* MgGeN<sub>2</sub> (I-42d): r²SCAN+D3(BJ)-ATM hole mass (harmonic mean over directions) 0.592 m_e